At the RPBE on r2SCAN geometries level, dissolved Ge in MoC (space group P-6m2) (rich limits set by the pure elements or spontaneous vacancies, ignoring other compounds) (remark: the same calculation in r2SCAN missed its lab check; this route is in doubt) shows a Mo-rich equilibrium activation enthalpy of diffusion via V_Mo, with its most stable site as the zero of energy of 9.12 eV and an equilibrium activation energy Q for diffusion via Mo vacancies in the C-rich limit, measured from its lowest-energy site of 8.02 eV.
According to optB86b-vdW on r2SCAN geometries, dissolved Ti in Mo3Al (space group Pm-3n) (rich limits set by the pure elements or spontaneous vacancies, ignoring other compounds) (remark: the same calculation in r2SCAN missed its lab check; this route is in doubt) has a Mo-rich equilibrium activation enthalpy of diffusion via V_Mo, with its most stable site as the zero of energy of 6.48 eV and an equilibrium activation energy Q for diffusion via Mo vacancies in the Al-rich limit, measured from its lowest-energy site of 6.18 eV.